Computed values

r2SCAN meta-GGA run on BaAuGe2 [#63] finished: V/N = 24.7 A^3/atom